DFT results

Task: estimate the transition-state theory on rev-vdW-DF2//r2SCAN+rVV10 result for the reaction Ru(EtCp)(dmpd) → C14H19Ru* + H* (by C-H scission; Ru(EtCp)(dmpd) = (2,4-dimethylpentadienyl)(ethylcyclopentadienyl)ruthenium) at a full inhibitor layer of aniline (bound by aniline → C6H6N* + ½ H2; 1.9 per nm²), less one molecule per cell, on clean Ru(0001) (10 Pa gas pressure, 1.57 nm² cell) (remark: not checked against measurements; with estimated vibrations).
Answer: log₁₀ of the net reaction rate per surface site (s⁻¹) at 150 °C, side reactions ignored 4.2, log₁₀ of the net reaction rate per surface site (s⁻¹) at 250 °C, side reactions ignored 4.1 and log₁₀ of the net reaction rate per surface site (s⁻¹) at 350 °C, side reactions ignored 4.1

Task: estimate the r²SCAN result for V_O in a-In-Ga-Zn-O (In:Ga:Zn = 4:1:1) (mean of the values at the individual sites) (remark: a learned potential made the glass; not checked against measurements; the RPA puts such levels lower in energy; leaves out sites that trap nothing, so probably too deep for the whole film; some of its traps are shallow in r2SCAN, and may ionise in a larger cell).
Answer: transition level ε(2+/0) measured down from the CBM -0.57 eV, E_CBM − ε(+2/0), with any energy-lowering hop made in each charge state -0.78 eV and thermodynamic +2/0 transition level measured down from the CBM, both charges on a single site -0.39 eV

Task: estimate the transition-state theory on HSE06-D3(BJ)//r2SCAN+rVV10 result for acetic acid adsorbed on a-Al2O3 with an OH site density of 7.2 sites/nm² (10 Pa gas pressure, 1.11 nm² cell) (remark: not checked against measurements; includes a surface proton's move; one patch of a glass that a learned potential made; the slab has a lower form).
Answer: log10 of the equilibrium fractional coverage by the intact molecule at 250 °C, ignoring reactions -0.9

Task: estimate the B2GP-PLYP-D3(BJ)//ωB97X-D3(BJ) result for the dissociation of SnCl3(NiPr2) into SnCl2(NiPr2) and Cl in the gas phase (remark: not checked against measurements).
Answer: D_0 3.26 eV